{"compound": "HfSi2O3N2", "space_group": "Pbam", "method": "DFT (r2SCAN)", "E_form [eV per atom]": -2.40}